a fit to the RPA's screening (on r2SCAN's bands) gives InTeCl (indium telluride chloride) in P2₁/c an inverse range of the screening of 1.17 Å⁻¹. r2SCAN gives Ba₂DyMoO₆ in Fm3̄m a density of 7.05 g/cm³, an energy above competing phases of -28 meV/atom and a states at Fermi level of 0.29 per eV per atom. r2SCAN+rVV10 gives ordered CuTe₀.₅S₁.₅ in Cc a volume of 20 Å³ per atom. r2SCAN gives Hg₂AsCl in Pmma an electronic permittivity by r2SCAN of 8.11. PBEsol gives Na₂MgSiS₄ in Pc a largest longitudinal piezoelectric stress coefficient of 0.66 C/m², a largest coupling of a longitudinal thickness vibration of 14.3 %, a largest coupling of a shear thickness vibration of 32.2 %, a largest transverse coefficient e31,f of a clamped film of 0.96 C/m² and a largest harvesting figure e31,f²/ε of 12.1 GPa. HSE06 predicts that KGa3 in I-4m2 has a calculated least direct gap of 0.67 eV. r2SCAN+rVV10 gives SnSbTe2Cl in R3m a density of 5.55 g/cm³, an energy above competing phases of 44 meV/atom and a cohesive energy of 2.96 eV/atom. r2SCAN+rVV10 gives ThZrBr₈ in C2 a calculated Kane energy of the transition across the least direct gap of 0.03 eV. PBEsol predicts that NaHoTi2O6 in Pmn21 has a volume of 11 Å³ per atom. r2SCAN predicts that LiRuP in P4/nmm has a density of 5.05 g/cm³, an energy above competing phases of -67 meV/atom, a cohesive energy of 4.53 eV/atom and a states at Fermi level of 0.28 per eV per atom. a fit to the RPA's screening (on r2SCAN's bands) predicts that RbICl₂ (rubidium dichloroiodate) in Pa3̄ has an inverse range of the screening of 1.20 Å⁻¹. linear response in PBEsol predicts that W₂Si in I4/mcm has an electron-phonon coupling λ of 0.56. r2SCAN+rVV10 predicts that NaZr2S3Cl3 in P31m has a volume of 25 Å³ per atom. HSE06 predicts that SrGaGeH in P3m1 has a calculated least direct gap of 1.25 eV and a density of 4.98 g/cm³. r2SCAN gives Sr₂PdCuH₆ in Fm3̄m a calculated band gap of 0.0 eV. r2SCAN gives Li₄BaCu₂ in P4/mmm a density of 3.27 g/cm³, an energy above competing phases of 103 meV/atom, a cohesive energy of 2.22 eV/atom and a states at Fermi level of 0.43 per eV per atom. r2SCAN+rVV10 gives Ag2FeGaTe4 in P-4m2 a calculated band gap of 0.2 eV. HSE06 gives K3NaF4 in Fmm2 a calculated band gap of 8.1 eV. r2SCAN gives ScTi₄C₂N₃ in R3̄m a net magnetic moment of 0.0 μB per atom. r2SCAN gives heazlewoodite-type nickel subselenide a density of 7.47 g/cm³, an energy above competing phases of -21 meV/atom, a cohesive energy of 4.09 eV/atom and a states at Fermi level of 0.43 per eV per atom. As measured, Ni3Se2 (R32) has a density of 7.2 g/cm³ (rhombohedral, pycnometer). r2SCAN+rVV10 gives PaON in P4/nmm a density of 11.04 g/cm³ and a cohesive energy of 7.91 eV/atom. r2SCAN+rVV10 predicts that CaY2BiPo2 in P-3m1 has a volume of 32 Å³ per atom. r2SCAN+rVV10 gives CsNi2Se3 in R-3m a net magnetic moment of 0.0 μB per atom. r2SCAN+rVV10 gives PbFCl-type calcium hydride bromide a formation energy of -1.6 eV per atom.